DFT results

When Y at the La position (next to 4 Pd and 8 Si) in La2PdSi3 (Fmmm) (1 in 8) is calculated with PBEsol, the density of states within about 0.4 eV of the Fermi level is 0.450 states/eV per atom.
We ran r2SCAN on Ta at the Ge position in MnCo2Ge (Fm-3m) (12.5% Ta) and found that its density of states within about 0.4 eV of the Fermi level is 0.361 states/eV per atom, its spin polarisation near the Fermi level is 58.56 %, its net spin moment of the cell is 41.01 μB and its largest spin moment on one atom is 3.376 μB.
When a neutral Sc vacancy (8-fold site) in Sc3Ir2Cu (P4/mmm) (24-atom cell) is calculated with r2SCAN, the density of states within about 0.4 eV of the Fermi level is 0.477 states/eV per atom.
We ran PBEsol on a neutral Hf antisite on the Nb site in K3HfNb2O9 (P-3m1) (30-atom cell) and found that its density of states within about 0.4 eV of the Fermi level is 0.470 states/eV per atom.
We ran r2SCAN on AuIn (P21/m) and found that its density of states within about 0.4 eV of the Fermi level is 0.284 states/eV per atom.
When Be at the Au position in L12-ordered Au3Cu (1 in 24) is calculated with HSE06, the density of states within about 0.4 eV of the Fermi level is 0.253 states/eV per atom.
When Pb at the Bi position (5-fold site) in Ba2SrPd4Bi3 (C222) (1 in 9) is calculated with mBEEF, the density of states within about 0.4 eV of the Fermi level is 0.460 states/eV per atom.
We ran HSE06 on a neutral C vacancy in CrCo2GaC (P4/mmm) (30-atom cell) and found that its density of states within about 0.4 eV of the Fermi level is 0.286 states/eV per atom, its spin polarisation near the Fermi level is -7.68 %, its net spin moment of the cell is 33.88 μB and its largest spin moment on one atom is 2.640 μB.